DFT results

Q: What does transition-state theory on optB88-vdW//r2SCAN+rVV10 give for tricarbonyl(trimethylenemethane)ruthenium adsorbed on a full inhibitor layer of p-toluidine (bound by toluidine → C7H8N* + ½ H2; 5.6 per nm²), less one molecule per cell, on clean TiN(100) (1.78 nm² periodic slab model) (remark: not checked against measurements; its electronic state is in doubt; with estimated vibrations)?
A: The log10(k_des/s⁻¹) for molecular desorption at 150 °C is 11.5 and the log10(k_des/s⁻¹) for molecular desorption at 250 °C is 12.6.

Q: What does r2SCAN+rVV10 give for the reaction O-H* + HfCl4 → O-HfCl3* + HCl at a full inhibitor layer of trichloro(propyl)silane (bound by Si(nPr)Cl3 + H* → SiC3H7Cl2* + HCl; 2.5 per nm²), less one molecule per cell, on amorphous HfO₂ with 6.7 OH per 100 Å² of surface (1.19 nm² periodic slab model) (remark: one patch of a glass that a learned potential made)?
A: The Bader net atomic charge of the reacting H at the saddle point is 0.45 e, the Bader net atomic charge of the reacting Hf at the saddle point is 2.56 e and the Bader net atomic charge of the reacting Cl at the saddle point is -0.50 e.

Q: What does transition-state theory on r2SCAN+rVV10 give for the reaction O-H* + Ru(EtCp)(NC4H4) → O-Ru(NC4H4)* + EtCpH (Ru(EtCp)(NC4H4) = (ethylcyclopentadienyl)(pyrrolyl)ruthenium) on methylated amorphous SiO₂ with 2.8 Si-CH₃/nm² and 1.4 OH/nm² (model of SiOCH) (1.45 nm² supercell, gas pressure 10 Pa) (remark: this method missed its lab check on sticking probabilities; a lower path may exist; one patch of a glass that a learned potential made; the slab may have a lower form)?
A: The log10 of the rate constant from the adsorbed state in s⁻¹ at 250 °C is -10.0.

Task: estimate the transition-state theory on optB88-vdW//r2SCAN+rVV10 result for the reaction NiCp2 → Ni(C5H5)* + C5H5* (NiCp2 = bis(cyclopentadienyl)nickel) at a full inhibitor layer of (dimethylamino)trimethylsilane (bound by SiMe3(NMe2) → SiC5H14N* + ½ H2; 1.9 per nm²) on bare Ru(0001) (1.57 nm² cell, gas at 10 Pa) (remark: not checked against measurements; from a constrained structure, not a true saddle; the inhibitors move aside, over an unknown barrier; the top may be a constrained point on the way into the layer; with estimated vibrations).
Answer: base-10 logarithm of the per-site net rate in s⁻¹ at 150 °C, assuming no competing reactions -3.5, base-10 logarithm of the per-site net rate in s⁻¹ at 250 °C, assuming no competing reactions -3.0 and base-10 logarithm of the per-site net rate in s⁻¹ at 350 °C, assuming no competing reactions -2.6

Task: estimate the optB88-vdW//r2SCAN+rVV10 result for the reaction [C4H9S]* + ZrCp(NMe2)3 → NMe2* + [C4H9S]Zr(C5H5)(NMe2)2 (ZrCp(NMe2)3 = (cyclopentadienyl)tris(dimethylamido)zirconium) at a full inhibitor layer of butanethiol (bound by BuSH → C4H9S* + ½ H2; 6.1 per nm²), less one molecule per cell, on clean (110) facet of W (1.48 nm² periodic slab model) (remark: not checked against measurements; from a constrained structure, not a true saddle; the reference layer relaxed to a lower form).
Answer: apparent activation energy relative to the separated reactants 5.94 eV and activation barrier from the adsorbed state 6.78 eV

Q: What does transition-state theory on r2SCAN+rVV10 give for triethylaluminium adsorbed on a full inhibitor layer of aniline (bound by aniline → C6H6N* + ½ H2; 5.4 per nm²), less one molecule per cell, on bare Cu(111) (1.48 nm² cell, gas at 10 Pa) (remark: not checked against measurements; with estimated vibrations)?
A: The log10 θ_mol,eq (fractional, non-reactive) at 250 °C is -7.3.

Task: estimate the transition-state theory on rev-vdW-DF2//r2SCAN+rVV10 result for the reaction HfCl4 → HfCl3* + Cl* at a full inhibitor layer of trimethoxy(propyl)silane (bound by Si(nPr)(OMe)3 → SiC6H15O3* + ½ H2; 1.4 per nm²), less one molecule per cell, on bare Co(0001) (1.47 nm² cell, gas at 10 Pa) (remark: not checked against measurements; from a constrained structure, not a true saddle; with estimated vibrations).
Answer: log10 of the rate constant from the adsorbed state in s⁻¹ at 250 °C 11.4